| crystal | symmetry | case | method | volume [Å³ per atom] |
|---|---|---|---|---|
| Ni2Te | Cmcm | +0.5% biaxial strain in the (010) plane | rVV10 | 18 |
| ZrTa2Ti3 | P4/mmm | - | DFT (PBEsol) | 18 |
| Ti5Pt3 | Cmmm | - | hybrid DFT (HSE06) | 16 |
| La2CoGa | R3m | - | r2SCAN+rVV10 | 24 |
| SrZnInCdGa | C2 | - | r2SCAN+rVV10+SOC | 23 |
| SNF | P-42_1c | - | r2SCAN+D3(BJ) | 14 |
| SrPtSb2 | Cmmm | - | hybrid DFT (HSE06) | 27 |
| In3PAsSb | Imm2 | - | DFT (r2SCAN) | 30 |